Computed values

PBEsol ΔSCF on r2SCAN geometries predicts that the Sn–Bi complex (SnSi–BiSi) in c-silicon (charge +1, atom: Si with 3 Si at 2.33 to 2.34 Å and 1 Bi at 2.61 Å, 2.6 Å from the defect) (remark: such values missed their lab check; one k-point can split like atoms by about 0.3 eV; the frozen core may make Si's shifts 10 to 20% too large) has a core-level Si 2p binding-energy shift (relative to the perfect crystal) of 0.45 eV.
RPBE//rev-vdW-DF2 predicts that Hf/N-terminated HfN(100) with an adlayer of F atoms (1.03 nm² cell) (remark: not checked against measurements; the program warned about an electronic state) has a mean formation energy per adsorbate (1.0 per nm², against F2(g)) of -5.00 eV, a mean formation energy per adsorbate (3.9 per nm², against F2(g)) of -4.93 eV, a mean formation energy per adsorbate (5.8 per nm², against F2(g)) of -4.82 eV, a mean formation energy per adsorbate (7.8 per nm², against F2(g)) of -4.73 eV, a mean formation energy per adsorbate (9.7 per nm², against F2(g)) of -4.66 eV and a mean formation energy per adsorbate (11.7 per nm², against F2(g)) of -4.42 eV.
optB88-vdW//rev-vdW-DF2 predicts that the reaction Cu(acac)2* → Cu(acac)* + acac* on Al-terminated θ-CuAl2(001) precovered with 2.7 CH3CH(CH2)CH3 per nm² (1.83 nm² cell, acac: acetylacetonate) (remark: the same calculation in rev-vdW-DF2 missed its lab check on clean surfaces' barriers; the surface itself rearranges; the layer rearranges into a higher form than its reference, and a lower one may exist; the search may have missed a lower arrangement of the layer; the clean surface's value is doubtful) has an energy of the transition state less that on the clean surface, both relative to the gas of -0.07 eV.
HSE06-D3//r2SCAN+rVV10 predicts that 1-methoxy-2-methyl-2-propanol adsorbed on α-cristobalite SiO2(101) with 4.9 single silanols per nm² (coverage 0.61 per nm², intact) (remark: the same calculation in r2SCAN+rVV10 missed its lab check) has an adsorption energy (negative if bound) of -1.10 eV.
HSE06 predicts that a Si3≡C• dangling bond near the SiO2/4H-SiC(11-20) interface (0.8 Å into the 4H-SiC from interface 1, total charge 0, reaction: C• + H2 → C-H + H) (remark: one path at one site in one model; this method missed its lab check) has an energy of the initial state relative to the neutral dangling bond alone and H2 in the gas of 0.27 eV, an energy of the transition state relative to the neutral dangling bond alone and H2 in the gas of 0.60 eV, an energy of the final state relative to the neutral dangling bond alone and H2 in the gas of 0.13 eV and a reaction energy from separated reactants to separated products of 0.06 eV.
harmonic transition-state theory on r2SCAN+rVV10//rev-vdW-DF2 predicts that HCl* dissociation to Cl* and H* on the Al-terminated Al3Ti(110) surface (remark: the same calculation in rev-vdW-DF2 missed its lab check on barriers) has a log10 of the forward rate constant in s⁻¹ (200 °C) of 10.7, a log10 of the forward rate constant in s⁻¹ (300 °C) of 10.9, a log10 of the forward rate constant in s⁻¹ (400 °C) of 11.0, a log10 of the backward rate constant in s⁻¹ (300 °C, per site at unit coverages) of 0.0 and a log10 of the reaction probability per collision from the gas (300 °C) of -0.9.
r2SCAN+rVV10 gives Sc-doped, O-deficient tetragonal ZrO2 (P42/nmc) with Sc on 6.25% of cation sites and compensating vacancies on 1.56% of O sites (clamped to the polar phase's (001) plane at -1% biaxial strain, in its own lowest orientation, one quasi-random Zr30Sc2O63 cell) a volume per cation site of 33.22 Å³ and a mean in-plane stress (positive if tensile) of -2.3 GPa.
PBE0-D3(BJ) on r2SCAN+rVV10 geometries predicts that the reaction Zr-O + H2 → Zr-H + H-O of one molecule with one Zr-O bond in glassy ZrO2 (at one 2.02 Å bond picked as typical, with the attacked Zr bonded to 7 O, and the leaving O to 3 Zr at angles of 107° and 145° to the bond) (remark: the same calculation in r2SCAN+rVV10 missed its lab check on reaction energies; a learned potential made the glass; other bonds change too; the search is unsure in glasses with a metal; the attacked bond doesn't fully break) has a reaction energy (from the free gas and the empty glass, negative if favourable) of 1.01 eV.
PBE0-D3(BJ) predicts that gaseous Mo(CF3)Cl5 has a dipole moment of 0.86 D, a HOMO energy of -8.43 eV, a calculated HOMO-LUMO gap of 2.95 eV, a zero-point energy of 55.8 kJ/mol, a standard entropy at 298 K of 480 J/(mol K) and a harmonic wavenumber of the strongest infrared band of 1007 cm-1.
harmonic transition-state theory on RPBE//rev-vdW-DF2 predicts that MoF6(a) → MoF5(a) + F(a) on the Mo(110) surface with a preadsorbed fluorine density of 7.1 atoms/nm² (1.12 nm² cell) (remark: the layer rearranges into a higher form than its reference, and a lower one may exist; an adsorbed state may be short-lived; no saddle, as the path falls straight to the products; further bonds break past the saddle) has a log10 of the forward rate constant in s⁻¹ (200 °C) of 3.0, a log10 of the forward rate constant in s⁻¹ (300 °C) of 4.3 and a log10 of the forward rate constant in s⁻¹ (400 °C) of 5.2.
rev-vdW-DF2 gives a single Ir adatom on bare hexagonal La2O3(0001) (including any reaction with the surface) (remark: the same calculation in r2SCAN+rVV10 missed its lab check; it reacts with the surface, and a lower structure may well be missing) a binding energy against the free atom (positive if bound) of 3.28 eV.
r2SCAN-D4//ωB97X-D3(BJ) predicts that the gas-phase dissociative ionization e⁻ + SiCl2(OtBu) → SiCl(OtBu) + Cl⁺ + 2 e⁻ (remark: not checked against measurements) has a thermochemical threshold energy at 0 K of 16.08 eV.
r2SCAN+rVV10 predicts that a vdW bilayer of InSe with zero twist angle and AbbA BccB stacking (at +1% biaxial strain, sites lettered from the bottom, anions in capitals) (remark: not checked against measurements) has a valence band maximum relative to the vacuum above (at 0.15 of the way from Γ to K) of -5.884 eV, a share of the valence band maximum on layer 1 from the bottom of 51 %, a share of the valence band maximum on layer 2 from the bottom of 49 %, a conduction band minimum relative to the vacuum above (at Γ) of -4.538 eV, a share of the conduction band minimum on layer 1 from the bottom of 48 % and a share of the conduction band minimum on layer 2 from the bottom of 52 %.
scalar-relativistic r2SCAN predicts that a pair of neutral Co and Hg atoms in vacuum (lowest electronic state found, the interaction energy over the bare nuclei's repulsion) (remark: not checked against measurements; r2SCAN's free Co atom has a configuration that isn't the lowest in CCSD(T)) has a screening function (1.6 Å apart) of 0.000674, a screening function (1.8 Å apart) of 0.000284, a screening function (2 Å apart) of 8.73e-05, a screening function (2.2 Å apart) of -2.44e-06 and a screening function (2.4 Å apart) of -3.74e-05.
scalar-relativistic r2SCAN gives a pair of neutral Ir and Tl atoms in vacuum (lowest electronic state found, spin-unrestricted) an expectation value of S² (1 Å apart) of 0.00, an expectation value of S² (1.1 Å apart) of 0.00, an expectation value of S² (1.2 Å apart) of 0.19, an expectation value of S² (1.3 Å apart) of 0.00, an expectation value of S² (1.4 Å apart) of 0.00 and an expectation value of S² (1.5 Å apart) of 0.00.
G₀W₀@r2SCAN + r2SCAN+rVV10 relaxation energies predicts that Hf on Mo's site in 2H-MoSe2 [P63/mmc] (remark: spin-orbit coupling matters here, and is left out; less sure for a partly filled d or f shell; a lower state may be missing; not converged with the cell's size; not checked against measurements) has a transition level above valence band (0/-1) of 0.27 eV.
B2GP-PLYP-D3(BJ)//ωB97X-D3(BJ) gives the gas-phase dipolar dissociation e⁻ + RuI(CO) → RuI⁻ + CO⁺ + e⁻ (remark: not checked against measurements; a ground state's spin is unsure) a thermochemical threshold energy at 0 K of 14.42 eV.
harmonic transition-state theory on rev-vdW-DF2 predicts that TiNBr3(ads) → TiNBr2(ads) + Br(ads) on TiN(100) with mixed N/Ti termination (remark: this method missed its lab check on barriers) has a log10 of the forward rate constant in s⁻¹ (200 °C) of 7.6, a log10 of the forward rate constant in s⁻¹ (300 °C) of 8.5, a log10 of the forward rate constant in s⁻¹ (400 °C) of 9.1 and a log10 of the backward rate constant in s⁻¹ (300 °C, per site at unit coverages) of 9.5.
rev-vdW-DF2 on r2SCAN+rVV10 geometries predicts that one Al atom on free-standing monolayer 1T-HfSe2 with one Se vacancy in the upper face (remark: the same calculation in r2SCAN+rVV10 missed its lab check) has a binding energy (at its deepest site, against the free atom, positive if bound) of 2.45 eV, an energy relative to the free atom (at the transition state for passing through) of -0.88 eV, an energy relative to an adatom on the pristine sheet (at its deepest site) of -0.07 eV and an energy relative to an adatom on the pristine sheet (at the transition state for passing through) of 1.51 eV.
HSE06 predicts that a Si dangling orbital (•Si≡Ge2Si) in the near-interface region of HfO2/SiO2 on (001)-oriented Si0.75Ge0.25 strained to the Si lattice (0.6 Å into the Si0.75Ge0.25 from interface 4, the lower (001) face of Si0.75Ge0.25 against SiO2, total charge 0, reaction: Si-H + NH3 → Si-NH2 + H2) (remark: one path at one site in one model; the bonds that change differ from those named; an end point may not be fully relaxed; not checked against measurements) has an energy of the initial state relative to the neutral passivated site alone and NH3 in the gas of 0.78 eV.
r2SCAN gives an O atom (bonded to 1 In, 2 Ga and 1 Zn; 2.69 Å from the defect) at an O vacancy holding one H (charge +1; as H on metal; the missing O was bonded to 1 In and 2 Ga; nearest metals Ga at 1.7 Å, In at 2.0 Å, Ga at 2.8 Å, Ga at 2.9 Å and Ga at 3.3 Å) in amorphous In-Ga-Zn oxide (In:Ga:Zn = 2:3:1) (remark: not checked against measurements; a learned potential made the glass; without the cell's charged background, about 0.2 eV higher per unit of positive charge; with the core hole its sign may differ) an initial-state O 1s binding-energy shift (relative to its element's mean in the defect-free film) of 0.24 eV and an initial-state O 1s binding-energy shift (relative to the same atom without the defect) of -0.17 eV.
rev-vdW-DF2 gives CH3C* on Si-terminated t-WSi2(112) a net Bader charge on the adsorbate of -1.61 e, a work function change on adsorption (one adsorbate per 1.24 nm²) of -0.20 eV and a highest harmonic wavenumber of the adsorbate of 2975 cm-1.
r2SCAN + Boltzmann transport with electron-phonon scattering predicts that In2Au [Fm-3m, #225] (remark: this method missed its lab check on Hall coefficients for a constant mean free path) has an ordinary weak-field Hall coefficient at 295 K (negative if electron-like) of 1.75 ×10⁻¹⁰ m³/C and a phonon-limited Hall mobility at 295 K of 23 cm²/(V s).
PW6B95-D3(BJ)//ωB97X-D3(BJ) gives the gas-phase reaction of RhCl(PF3) with NH3 giving the oxidative-addition product RhH(NH2)Cl(PF3) (remark: the same calculation in ωB97M-V missed its lab check on activation energies) an activation enthalpy at 298 K (from separated reactants, triplet path) of 99.8 kJ/mol.
LAK on r2SCAN geometries gives a Zn atom (bonded to 5 O; 2.54 Å from the defect) at an O vacancy holding two H (charge 0; as two H on metals; the missing O was bonded to 3 In and 1 Ga; nearest metals Ga at 1.7 Å, In at 2.1 Å, In at 2.3 Å, In at 2.6 Å and Zn at 3.4 Å) in non-crystalline InGaZnO4 (remark: such values missed their lab check; a learned potential made the glass) a quadrupole coupling C_Q of ⁶⁷Zn of 5.4 MHz.
r2SCAN + defect scattering theory predicts that a Ru dopant on a Si site (RuSi) in molybdenum disilicide (MoSi2) [I4/mmm, #139] (remark: not checked against measurements; only the initial slope, as a whole at.% may add far less) has a residual resistivity in the dilute limit (averaged over directions) of 89.0 μΩ cm per at.%, a residual resistivity in the dilute limit (along a) of 74.3 μΩ cm per at.% and a residual resistivity in the dilute limit (along c) of 119 μΩ cm per at.%.
LDA gives perovskite SrTiO3 with 1 Zn for Sr in 8 formula units (stress-free, space group Amm2, pseudocubic axes a ≤ b ≤ c) (remark: the same calculation in PBEsol on the r2SCAN+rVV10 structure missed its lab check) an optical permittivity along a of 6.26, an optical permittivity along b of 5.89 and an optical permittivity along c of 5.89.
r2SCAN with semicore states predicts that an In atom (bonded to 6 O at 2.15 to 2.25 Å) in amorphous In-Zn oxide (In:Zn = 5:1) (defect-free, quenched sample 2) (remark: such values missed their lab check, which had only other elements; a learned potential made the glass) has a quadrupole coupling C_Q of ¹¹⁵In of 132 MHz.
r2SCAN gives interstitial H in HfSiO4 [I41/amd] (charge -1, C2h symmetry, local vibrational mode: the highest of 2) (remark: rough, as the stretch pulls hard on its neighbours) a harmonic wavenumber of 2201 cm-1 and a harmonic wavenumber (D in place of the defect's H) of 1579 cm-1.
LDA gives AlN (wurtzite), Be content 8.33% and Ge content 8.33% of cation sites (stress-free, one quasi-random Al40Be4Ge4N48 cell) (remark: not checked against measurements) a lattice constant a of 3.071 Å and a lattice constant c of 4.920 Å.
PBEsol gives monoclinic (P21/c) Hf0.5Zr0.5O2 with Ca on 6.25% of the cation sites and W on 6.25% of the cation sites (stress-free, one quasi-random Hf14Zr14Ca2W2O64 cell) (remark: not checked against measurements) a calculated band gap (counting any defect levels) of 2.48 eV.
rev-vdW-DF2 gives an ordered monolayer of the phosphonic acid C12H24F3O3P (R-PO(OH)2 → RPO3H* + H*, R = 12,12,12-trifluorododecyl, H* on a surface anion) on pristine Cu2O(111) (3.23 molecules per nm², 1 per cell) (remark: this kind of calculation missed its lab check; a non-stoichiometric surface may be more stable; includes a rearrangement of the surface) a monolayer thickness (from the uncoated surface's top atom to the molecules', not counting H) of 13.5 Å.